Computed values

Within r2SCAN+rVV10, As2 F12 Pd1 (space group P-1, triclinic) is found to have a vibrational free energy (50 K) of 64 meV/atom, a vibrational free energy (100 K) of 61 meV/atom, a vibrational free energy (200 K) of 49 meV/atom, a vibrational free energy (298 K) of 29 meV/atom, a vibrational free energy (600 K) of -67 meV/atom and a vibrational free energy (1000 K) of -251 meV/atom.

Electrons in the conduction band of rhombohedral alite (Ca3SiO5) was studied in r2SCAN + spin-orbit coupling, where its Seebeck coefficient at 300 K (doping 1e+18 per cm³) equals -410 μV/K, its Seebeck coefficient at 300 K (doping 1e+19 per cm³) equals -219 μV/K and its Seebeck coefficient at 300 K (doping 1e+20 per cm³) equals -73 μV/K.